DFT results

| compound | space group | functional | result |
|---|---|---|---|
| TlPrP2S7 | #14 | r²SCAN+rVV10 shifted to the HSE06 gap | refractive index at 589 nm nearly normal to the bc plane 2.48; b-axis refractive index at 589 nm 2.51; n (λ = 589 nm, E at 4° to c) 2.55 |
| Ba2GaAsTe5 | #36 | r²SCAN+rVV10 shifted to the HSE06 gap | real part of the refractive index for E ∥ a at 589 nm 4.75; b-axis refractive index at 589 nm 3.41; index of refraction for c-polarized light (589 nm) 4.18 |
| Ca2BiTaO6 | #148 | r²SCAN shifted to the HSE06 gap | ordinary index n_o at 589 nm (E ⊥ c) 2.27; index of refraction for c-polarized light (589 nm) 2.24 |
| SrAs4 | #92 | r²SCAN+rVV10 shifted to the HSE06 gap | ordinary index n_o at 589 nm (E ⊥ c) 3.68; index of refraction for c-polarized light (589 nm) 3.97 |